Simulation summary

We ran DFT (PBEsol) on As2La [Cmce] and found that its formation energy from the elements is -1.02 eV/atom.

We ran PBE+D3(BJ) on W3NbS8 [P-6m2] and found that its formation energy from the elements is -1.01 eV/atom.

We ran rSCAN on GeSSe [P3m1] (remark: doubtful: it includes the strain energy of another functional's geometry) and found that its formation energy from the elements is -0.19 eV/atom.

When Cd6SSe2Te3 [P3m1] is calculated with DFT (PBEsol), the formation energy from the elements is -0.45 eV/atom.

We ran DFT (PBEsol) on epsilon-Au3In and found that its formation energy from the elements is -0.14 eV/atom.

We ran PET-MAD-S 1.6 (machine-learned potential) on AgF2H [R-3m] and found that its formation energy from the elements is -1.40 eV/atom.

We ran DFT (LDA) on Mn2GaAlGe2 [P4mm] (remark: doubtful: it includes the strain energy of another functional's geometry) and found that its formation energy from the elements is -0.16 eV/atom.

We ran DFT (PBEsol) on ScNbO4 [P-4m2] and found that its formation energy from the elements is -3.06 eV/atom.

When Zr3BiN [Cmcm] is calculated with DFT (PBEsol) (remark: doubtful: it includes the strain energy of another functional's geometry), the formation energy from the elements is -1.03 eV/atom.

When AlIn3SbAs3 [R3m] is calculated with DFT (PBEsol), the formation energy from the elements is -0.19 eV/atom.

We ran DFT (r2SCAN) on PtPdSi [P63/mmc] (remark: doubtful: it includes the strain energy of another functional's geometry) and found that its formation energy from the elements is -0.37 eV/atom.

When spinel ZnIn2O4 [Fd-3m] is calculated with DFT (LDA), the formation energy from the elements is -1.85 eV/atom.

When B2NP [R3m] is calculated with PET-OMAD-S (machine-learned potential), the formation energy from the elements is -0.38 eV/atom.

We ran SevenNet-0 (machine-learned potential) on Ni8SiGe3 [P-6m2] and found that its formation energy from the elements is -0.34 eV/atom.

We ran PET-OMat-S (machine-learned potential) on CoFeNi6 [P4/mmm] and found that its formation energy from the elements is -0.03 eV/atom.

When BaO6PbZr2 [Fm-3m] is calculated with MACE-MPA-0+D3(BJ) (machine-learned potential), the formation energy from the elements is -3.03 eV/atom.